Simulation summary

r2SCAN meta-GGA gives a neutral Al-on-As antisite (next to 1 Al, 1 As and 2 In) in InAlAs2 in Amm2 (48-atom cell, from the pure elements) a defect formation enthalpy ΔHf of -0.06 eV.